{"formula": "Pd2GeSi", "sg": "P21", "xc": "LAK", "mean density of states in a window of roughly ±0.2 eV centred on EF [states/eV per atom]": 0.267}
{"formula": "SnNbTiHf", "sg": "P4mm", "case": "+1.6% (001) biaxial strain", "xc": "PBEsol+SOC", "mean density of states in a window of roughly ±0.2 eV centred on EF [states/eV per atom]": 0.728, "mean magnitude of the group velocity on the Fermi surface [10⁵ m/s]": 3.389, "elastic strain energy [meV atom⁻¹]": 5.882, "average of the two in-plane principal stresses (tension taken as positive) [GPa]": 3.058}
{"formula": "Nb₃WC₂N₂", "sg": "P3m1", "xc": "BEEF-vdW", "mean density of states in a window of roughly ±0.2 eV centred on EF [states/eV per atom]": 0.280}
{"formula": "1T-TiS₂", "sg": "P3̄m1", "case": "[11̄00], [112̄0] shear strain component = +1.5%", "xc": "GFN1-xTB (tight binding)", "mean density of states in a window of roughly ±0.2 eV centred on EF [states/eV per atom]": 1.665, "mean magnitude of the group velocity on the Fermi surface [10⁵ m/s]": 0.513, "elastic strain energy [meV atom⁻¹]": 0.550, "τ [GPa]": 0.669}
{"formula": "ZrTaRu2", "sg": "P4/mmm", "case": "+2.4% uniaxial strain along [100]", "xc": "r2SCAN+D3(BJ)-ATM", "mean density of states in a window of roughly ±0.2 eV centred on EF [states/eV per atom]": 0.855, "mean magnitude of the group velocity on the Fermi surface [10⁵ m/s]": 3.175, "σ_uniaxial (tensile > 0) [GPa]": 2.797}
{"formula": "Cr₄WTa₅", "sg": "P4/mmm", "xc": "GAM", "mean density of states in a window of roughly ±0.2 eV centred on EF [states/eV per atom]": 1.064}
{"formula": "Ni₄EuSb₂", "sg": "R3̄m", "xc": "PBEsol+SOC", "mean density of states in a window of roughly ±0.2 eV centred on EF [states/eV per atom]": 1.147, "maximum spin magnetic moment on a single atom [Bohr magnetons]": 6.477, "highest atom-resolved orbital moment mL in absolute value [Bohr magnetons]": 0.383}
{"formula": "Sc4PtAg2Ga", "sg": "R-3m", "xc": "LDA", "mean density of states in a window of roughly ±0.2 eV centred on EF [states/eV per atom]": 0.841}
{"formula": "TaHf₂Se₆", "sg": "R3̄", "case": "+0.8% (0001) biaxial strain", "xc": "rev-vdW-DF2", "mean density of states in a window of roughly ±0.2 eV centred on EF [states/eV per atom]": 0.419, "elastic strain energy [meV atom⁻¹]": 1.319, "average of the two in-plane principal stresses (tension taken as positive) [GPa]": 1.132}
{"formula": "Co₂RhIrHf₄", "sg": "Amm2", "xc": "GGA-PBEsol", "mean density of states in a window of roughly ±0.2 eV centred on EF [states/eV per atom]": 0.464}
{"formula": "PbNi₇", "sg": "Fm3̄m", "xc": "GGA-PBEsol", "mean density of states in a window of roughly ±0.2 eV centred on EF [states/eV per atom]": 1.444, "spin polarization P close to the Fermi level [%]": -63.17, "maximum spin magnetic moment on a single atom [Bohr magnetons]": 0.581}
{"formula": "gamma-AlTi", "case": "+0.75% strain applied along the [110] axis", "xc": "r²SCAN", "mean density of states in a window of roughly ±0.2 eV centred on EF [states/eV per atom]": 0.808, "mean magnitude of the group velocity on the Fermi surface [10⁵ m/s]": 4.038, "elastic strain energy [meV atom⁻¹]": 0.332, "σ_uniaxial (tensile > 0) [GPa]": 1.093}
{"formula": "Zn₂Au₂LaCd", "sg": "P3̄m1", "case": "+2.25% strain applied along the [112̄0] axis", "xc": "HSE", "mean density of states in a window of roughly ±0.2 eV centred on EF [states/eV per atom]": 0.436, "elastic strain energy [meV atom⁻¹]": 3.080, "σ_uniaxial (tensile > 0) [GPa]": 1.988}
{"formula": "YRh2P2", "sg": "P4/nmm", "xc": "GGA-PBEsol", "mean density of states in a window of roughly ±0.2 eV centred on EF [states/eV per atom]": 0.474}
{"formula": "Zr₃CdSe", "sg": "Cmcm", "xc": "HSE", "mean density of states in a window of roughly ±0.2 eV centred on EF [states/eV per atom]": 0.536}
{"formula": "CoRuCuAl2", "sg": "P4mm", "xc": "HSE03", "mean density of states in a window of roughly ±0.2 eV centred on EF [states/eV per atom]": 0.539}
{"formula": "Fe₃TiY₂Ge₄", "sg": "C222", "xc": "GGA-PBEsol", "mean density of states in a window of roughly ±0.2 eV centred on EF [states/eV per atom]": 0.758, "spin polarization P close to the Fermi level [%]": -27.80, "maximum spin magnetic moment on a single atom [Bohr magnetons]": 2.233}
{"formula": "PbPt₅P", "sg": "P4/mmm", "case": "-1.2% (110) biaxial strain", "xc": "HSE", "mean density of states in a window of roughly ±0.2 eV centred on EF [states/eV per atom]": 0.265, "elastic strain energy [meV atom⁻¹]": 5.768, "average of the two in-plane principal stresses (tension taken as positive) [GPa]": -4.873}
{"formula": "Al₅NiCo₄", "sg": "P4/mmm", "xc": "MS1", "mean density of states in a window of roughly ±0.2 eV centred on EF [states/eV per atom]": 0.465}
{"formula": "GaFeMnW", "sg": "F4̄3m", "xc": "LDA", "mean density of states in a window of roughly ±0.2 eV centred on EF [states/eV per atom]": 0.168, "mean magnitude of the group velocity on the Fermi surface [10⁵ m/s]": 3.061}
{"formula": "TaMnNi₂O₆", "sg": "R3", "xc": "AM05", "mean density of states in a window of roughly ±0.2 eV centred on EF [states/eV per atom]": 0.376, "spin polarization P close to the Fermi level [%]": 95.05, "maximum spin magnetic moment on a single atom [Bohr magnetons]": 3.538}
{"formula": "CuMn₄C₂As", "sg": "P6̄m2", "xc": "BEEF-vdW", "mean density of states in a window of roughly ±0.2 eV centred on EF [states/eV per atom]": 0.490, "spin polarization P close to the Fermi level [%]": -43.33, "maximum spin magnetic moment on a single atom [Bohr magnetons]": 2.397}
{"formula": "PtRh₃Ca₂", "sg": "R3̄m", "case": "pressurized to 5 GPa", "xc": "MS2", "mean density of states in a window of roughly ±0.2 eV centred on EF [states/eV per atom]": 0.688}
{"formula": "MnPdRhFe", "sg": "I4̄m2", "case": "pressurized to 6 GPa", "xc": "r2SCAN-L", "mean density of states in a window of roughly ±0.2 eV centred on EF [states/eV per atom]": 0.635, "mean magnitude of the group velocity on the Fermi surface [10⁵ m/s]": 3.485, "spin polarization P close to the Fermi level [%]": 28.53, "maximum spin magnetic moment on a single atom [Bohr magnetons]": 3.488}
{"formula": "Mo₂WTaC₄", "sg": "P3m1", "case": "-1% (0001) biaxial strain", "xc": "GGA-PBEsol", "mean density of states in a window of roughly ±0.2 eV centred on EF [states/eV per atom]": 0.337, "elastic strain energy [meV atom⁻¹]": 5.311, "average of the two in-plane principal stresses (tension taken as positive) [GPa]": -8.113}
{"formula": "SnAu", "sg": "P6/mmm", "xc": "r²SCAN", "remark": "doubtful", "mean density of states in a window of roughly ±0.2 eV centred on EF [states/eV per atom]": 0.465}
{"formula": "PdTiS₂", "sg": "P6̄m2", "xc": "HSE", "mean density of states in a window of roughly ±0.2 eV centred on EF [states/eV per atom]": 0.711, "mean magnitude of the group velocity on the Fermi surface [10⁵ m/s]": 2.719, "Hill-averaged shear modulus GH [GPa]": 32.80, "E_Hill [GPa]": 88.57, "C11 [GPa]": 120.0, "C12 [GPa]": 59.21}
{"formula": "Al₂NiRu₂", "sg": "I4mm", "xc": "LAK", "mean density of states in a window of roughly ±0.2 eV centred on EF [states/eV per atom]": 0.913}
{"formula": "VMn", "sg": "Imma", "xc": "LDA", "mean density of states in a window of roughly ±0.2 eV centred on EF [states/eV per atom]": 0.703, "mean magnitude of the group velocity on the Fermi surface [10⁵ m/s]": 4.286}
{"formula": "Al5N3PAs", "sg": "Imm2", "case": "-1% biaxial strain in the (010) plane", "xc": "GGA-PBEsol", "mean density of states in a window of roughly ±0.2 eV centred on EF [states/eV per atom]": 0.042}
{"formula": "TaNbMo2", "sg": "Pmmm", "case": "-2% biaxial strain in the (010) plane", "xc": "SOGGA", "mean density of states in a window of roughly ±0.2 eV centred on EF [states/eV per atom]": 0.632, "mean magnitude of the group velocity on the Fermi surface [10⁵ m/s]": 7.174, "elastic strain energy [meV atom⁻¹]": 14.95, "average of the two in-plane principal stresses (tension taken as positive) [GPa]": -7.491}
{"formula": "D019 Mn3Ga", "sg": "P63/mmc", "xc": "HSE", "mean density of states in a window of roughly ±0.2 eV centred on EF [states/eV per atom]": 0.492, "spin polarization P close to the Fermi level [%]": -46.72, "maximum spin magnetic moment on a single atom [Bohr magnetons]": 4.305, "experiment": "ordered moment 2.4 μB (D0_19, for Mn)"}